[MACE-MPA-0 (machine-learned potential)] Y2TaNbO8 (C2, #5), uniaxial strain ε = +0.75% along [001]: volume = 13 Å³ per atom
[DFT (PBEsol)] YSc2N3 (P4/mmm), -0.75% biaxial strain in the (100) plane: volume = 12 Å³ per atom